formula, space group, theory, interband ε2 averaged over 800–2500 nm
TiRuP, P-62m, DFT (r2SCAN), 33
SrAu2, Imma, DFT (r2SCAN), 15
LaCuZnSi2, I-4m2, DFT (r2SCAN), 26
Ca3Zn2Sb4, C2/m, r²SCAN+rVV10, 3.0
Y6GeTe2Se3, C2/m, r²SCAN+rVV10, 18
Y2Cu3Ga6, P-62m, DFT (r2SCAN), 41
Hf2GaAs3, P-4m2, DFT (r2SCAN), 24
Nb2Co, I4/mcm, DFT (r2SCAN), 64
Y2PdSn, Amm2, DFT (r2SCAN), 29
LaNi2P2, I4/mmm, DFT (r2SCAN), 32
Ba2Pd2Sn, C2/c, DFT (r2SCAN), 28
ScAl3, P63/mmc, DFT (r2SCAN), 43
Ca2Ir2Sb, C2/c, DFT (r2SCAN), 21
Y5SnS4, I4/m, DFT (r2SCAN), 10
Ca7In3N2, Cmmm, DFT (r2SCAN), 6.3
Ti6Fe5Ru, Immm, DFT (r2SCAN), 18